Calculated properties

hydroxylated monoclinic HfO2(-111), with 2.3 terminal OH and 2.3 bridging OH per nm², surface Hf atom (bonded to 6 O, and to O of the adsorbate; 1.7 Å below the adsorbate-free surface's top heavy atom) beside the adsorbed product of the step O-H* + O-Hf(OtBu)3* → (O)2Hf(OtBu)2* + tBuOH (earlier: Hf(OtBu)4 binds at O-H and loses OtBu as tBuOH), coverage 0.76 per nm² by r2SCAN on r2SCAN+rVV10 geometries (remark: the product may have lower forms) → Bader charge on Hf in the ground state 2.66 e, Bader charge on core-ionised Hf, counting the hole's positive charge 2.79 e
ordered Hf0.5Zr0.5O2 (Pc, no. 7), Sr–vacancy complex (SrHf–VO), polar orthorhombic phase, Hf and Zr in alternate (001) planes, charge -2, on the O site with 2 Hf at 2.04 to 2.13 Å and 1 Zr at 2.17 Å, atom: Hf with 6 O at 2.03 to 2.24 Å, 2.2 Å from the defect by r2SCAN meta-GGA (remark: the vacancy's electrons may be shared out unevenly) → ground-state Bader charge of Hf 2.21 e, shift in the QTAIM atomic charge of Hf from its value in the defect-free crystal -0.45 e